Computed values

- cubic Au [Fm-3m], -1% biaxial strain in the (001) plane: PBEsol basal-plane ρλ 8.430 10⁻¹⁶ Ω m², ρ0λ along c 8.246 10⁻¹⁶ Ω m², direction-averaged in-plane stress σip (positive for tension) -0.617 GPa
- rhombohedral NbSiC2 [R3m]: r2SCAN basal-plane ρλ 15.34 10⁻¹⁶ Ω m², ρ0λ along c 13.21 10⁻¹⁶ Ω m²
- rocksalt TiN [Fm-3m], +2% uniaxial strain along [111]: r2SCAN basal-plane ρλ 5.912 10⁻¹⁶ Ω m², ρ0λ along c 6.335 10⁻¹⁶ Ω m², energy relative to the unstrained structure 5.133 meV/atom, uniaxial stress σ (positive in tension) 8.948 GPa
- hexagonal TaP2 [P6/mmm]: PBEsol basal-plane ρλ 6.045 10⁻¹⁶ Ω m², ρ0λ along c 4.366 10⁻¹⁶ Ω m²
- MoSi2-type Hf2Cu: r2SCAN basal-plane ρλ 16.31 10⁻¹⁶ Ω m², ρ0λ along c 28.11 10⁻¹⁶ Ω m²
- alpha-Mg: PBEsol basal-plane ρλ 9.651 10⁻¹⁶ Ω m², ρ0λ along c 8.705 10⁻¹⁶ Ω m², ν_VRH 0.273, vL (polycrystal) 5.985 km s⁻¹, S-wave velocity of the polycrystalline material 3.346 km s⁻¹, Debye temperature from elastic wave velocities 392.6 K [lab value: Poisson's ratio = 0.3 (acoustic wave velocities), longitudinal speed of sound = 5770 m/s (mean value), transverse speed of sound = 3.06 km/s, Debye temperature = 403 K (calorimetric, low-temperature limit)]
- rock-salt LaS [Fm-3m], +1% biaxial strain in the (001) plane: PBEsol basal-plane ρλ 11.28 10⁻¹⁶ Ω m², ρ0λ along c 10.69 10⁻¹⁶ Ω m², energy relative to the unstrained structure 3.574 meV/atom, direction-averaged in-plane stress σip (positive for tension) 2.251 GPa
- hexagonal close-packed La, at 4 GPa: r2SCAN basal-plane ρλ 9.217 10⁻¹⁶ Ω m², ρ0λ along c 6.936 10⁻¹⁶ Ω m²
- kotulskite (PdTe), at 3 GPa: r2SCAN basal-plane ρλ 12.76 10⁻¹⁶ Ω m², ρ0λ along c 7.108 10⁻¹⁶ Ω m²
- L12 TaCo3, +2% uniaxial strain along [001], other dimensions held: r2SCAN basal-plane ρλ 11.11 10⁻¹⁶ Ω m², ρ0λ along c 10.82 10⁻¹⁶ Ω m², energy relative to the unstrained structure 6.015 meV/atom, uniaxial stress σ (positive in tension) 8.115 GPa
- α-Ti: PBEsol basal-plane ρλ 12.31 10⁻¹⁶ Ω m², ρ0λ along c 9.811 10⁻¹⁶ Ω m²
- 1T-PdTe2: PBEsol basal-plane ρλ 12.07 10⁻¹⁶ Ω m², ρ0λ along c 13.47 10⁻¹⁶ Ω m²
- hexagonal close-packed Zr: r2SCAN basal-plane ρλ 16.61 10⁻¹⁶ Ω m², ρ0λ along c 11.78 10⁻¹⁶ Ω m²
- TaTiC [P3m1], on the lattice of TaVC: r2SCAN basal-plane ρλ 7.900 10⁻¹⁶ Ω m², ρ0λ along c 8.455 10⁻¹⁶ Ω m²
- EuGe2-type CaSi2 [P-3m1]: r2SCAN basal-plane ρλ 33.66 10⁻¹⁶ Ω m², ρ0λ along c 59.68 10⁻¹⁶ Ω m²
- AlB2-type MgB2 [P6/mmm]: PBEsol basal-plane ρλ 8.381 10⁻¹⁶ Ω m², ρ0λ along c 10.40 10⁻¹⁶ Ω m²